| Formula | Symmetry | Case | Method | Remark | Result |
|---|---|---|---|---|---|
| diamond cubic Si | - | pair made of an iron interstitial defect and a hydrogen interstitial defect, charge +1, Cs symmetry, local vibrational mode: the highest of 2, mainly a stretch of Si-H | r²SCAN | - | harmonic frequency 1400 cm^-1; ω$_{harm}$ (64-site cell, 1 k-point) 1356 cm^-1; harmonic LVM frequency ω after D-for-H substitution at the defect 1003 cm^-1; harmonic vibrational frequency with silicon-30 substituted for silicon-28 at a site 1.64 Å from the defect's hydrogen atom 1399 cm^-1 |
| OH-terminated α-cristobalite SiO$_2$(101) with 4.9 single Si-OH groups per nm² | - | band of the skeletal bend at CH bonded to two C and Hf (the lower in wavenumber of 2 such; 2 modes per cell) at the reacting site after the step O-Hf(C5H5)(NMe2)2* → O-HfH(C5H5)(NMe2)* + MeN=CH2 (earlier: HfCp(NMe2)3 binds at O-H and loses NMe2 as HNMe2), cell area 1.6 nm² | r²SCAN+rVV10 | such values missed their lab check in r2SCAN+rVV10; the product may have lower forms | harmonic vibrational frequency (intensity-weighted average) 628 cm^-1; harmonic frequency of the deuterated isotopologue (D replacing H) 554 cm^-1 |
| (-111) facet of monoclinic ZrO$_2$ hydroxylated to 4.5 bridging OH sites per nm² | - | band of the O-H stretch of OH bonded to two Zr (6 modes per cell), cell area 1.3 nm² | rev-vdW-DF2 | such values missed their lab check in r2SCAN+rVV10 | harmonic vibrational frequency (intensity-weighted average) 3636 cm^-1 |
| zincite (ZnO) | - | hydrogen interstitial defect, charge +1, C3v symmetry, local vibrational mode: the 3rd highest of 3, mostly of atoms other than the defect's H, in a phonon gap | HSE06 at r²SCAN's lattice | its lab check passed, but had no case like this | harmonic frequency 342 cm^-1 |
| otherwise clean GaN(10-10) | - | band of the antisymmetric Ga-N stretch of NH bonded to three Ga (mixed with the skeletal bend at NH bonded to three Ga; one mode per cell) at the reacting site before the step H* + H* → H2(g) (at two bonded surface atoms (Ga-H and N-H)), 1.3 nm² cell | rev-vdW-DF2 | less sure, as it couples to atoms that were held | harmonic vibrational frequency 523 cm^-1 |
| β-Ga2O3 | C2/m | interstitial O next to interstitial O, charge +2, at a 3-fold site of O, C1 symmetry, local vibrational mode: the 2nd highest of 2, shared by the defect's O and O | HSE06 at r²SCAN's lattice | its lab check passed, but had no case like this | harmonic frequency 1030 cm^-1 |
| (0001) surface of β-Si$_3$N$_4$ bearing 6.0 NH$_2$ and 6.0 NH per square nanometer | - | gain peak (mostly the twist of NH2 bonded to two Si; the lower in wavenumber of 2 such) in the infrared difference spectrum (after less before, reacting groups only, field normal to the surface, 20 cm-1 line width) of the step N-H* + MoF6 → N-MoF5* + HF, cell area 1.5 nm² | r²SCAN+rVV10 | such values missed their lab check in r2SCAN+rVV10; the product may have lower forms | harmonic vibrational frequency 1105 cm^-1 |
| gaseous MoHCl2 | - | name: dichlorohydridomolybdenum | ωB97X-D3(BJ) | - | harmonic frequency 1 of 6 (lowest to highest) 86 cm^-1; harmonic frequency 2 of 6 (lowest to highest) 160 cm^-1; harmonic frequency 3 of 6 (lowest to highest) 406 cm^-1; harmonic frequency 4 of 6 (lowest to highest) 418 cm^-1; harmonic frequency 5 of 6 (lowest to highest) 554 cm^-1; harmonic frequency 6 of 6 (lowest to highest) 1951 cm^-1 |
| 4H-SiC | - | pair made of arsenic at the silicon position and carbon on the silicon site, 4H polytype, charge +1, C1 symmetry, local vibrational mode: the 2nd highest of 6 found about its light atoms, mostly of atoms other than the defect's C, in a phonon gap | r²SCAN | its lab check passed, but had no case like this; the defect has a further local mode, which wasn't calculated | harmonic frequency 714 cm^-1 |
| gaseous Sn(OH) | - | name: hydroxotin | ωB97X-D3(BJ) | - | harmonic frequency 1 of 3 (lowest to highest) 608 cm^-1; harmonic frequency 2 of 3 (lowest to highest) 719 cm^-1; harmonic frequency 3 of 3 (lowest to highest) 3888 cm^-1 |
| cubic In$_2$O$_3$ | - | pair made of carbon at the oxygen position and germanium at the indium position, charge +3, C1 symmetry, local vibrational mode: the 2nd highest of 4, mainly a stretch of O-C | r²SCAN | its lab check passed, but had no case like this | harmonic frequency 1317 cm^-1; harmonic frequency with ¹³C substituted for ¹²C at the defect C atom 1283 cm^-1; harmonic wavenumber after ¹⁶O → ¹⁸O isotopic substitution of one oxygen atom 1.29 Å from the defect's carbon 1293 cm^-1 |
| hydroxylated monoclinic HfO$_2$(-111) slab carrying 2.3 bridging and 2.3 terminal OH groups per square nanometer | - | loss peak (mostly the O-H stretch of OH bonded to Hf) in the infrared difference spectrum (after less before, reacting groups only, field normal to the surface, 20 cm-1 line width) of the step OH* + CF3COOH → O2CCF3* + H2O, cell area 1.3 nm² | r²SCAN+rVV10 | such values missed their lab check in r2SCAN+rVV10; the product may have lower forms | harmonic vibrational frequency 3813 cm^-1 |
| Ge(100)-(2×1), with one H on each dimer atom | - | band of the antisymmetric N-C stretch of CH3 bonded to N (mixed with the skeletal bend at Ge bonded to three Ge and N; rock of CH3 bonded to N; one mode per cell) at the reacting site after the step Ge-H* + SiMe3(NMe2) → Ge-NMe2* + SiHMe3, 1.3 nm² cell | rev-vdW-DF2 | the product may have lower forms | harmonic vibrational frequency 1156 cm^-1 |
| gaseous MnO2Cl⁺ | - | doublet, cation of: chlorodioxomanganese | ωB97X-D3(BJ) | - | harmonic frequency 1 of 6 (lowest to highest) 61 cm^-1; harmonic frequency 2 of 6 (lowest to highest) 193 cm^-1; harmonic frequency 3 of 6 (lowest to highest) 307 cm^-1; harmonic frequency 4 of 6 (lowest to highest) 498 cm^-1; harmonic frequency 5 of 6 (lowest to highest) 630 cm^-1; harmonic frequency 6 of 6 (lowest to highest) 678 cm^-1 |
| clean AlN(10-10) | - | band of the N-N stretch of NH bonded to Al and N (mixed with the skeletal bend at Al bonded to four N; one mode per cell) at the reacting site after the step N2H4(g) → N2H3* + H* (at two bonded surface atoms (bare Al and bare N)), cell area 1.2 nm² | r²SCAN+rVV10 | the product may have lower forms | harmonic vibrational frequency 934 cm^-1 |
| 2×1 Si$_{0.25}$Ge$_{0.75}$(001) with an adlayer of hydrogen everywhere but the reacting site | - | band of the symmetric Ge-H stretch of GeH3 bonded to Si (2 modes per cell) at the reacting site after the step Ge2H6(g) → GeH3* + GeH3* (at the two atoms of one dimer (bare Si and bare Si)), cell area 2.5 nm² | rev-vdW-DF2 | the product may have lower forms | harmonic vibrational frequency (intensity-weighted average) 2037 cm^-1 |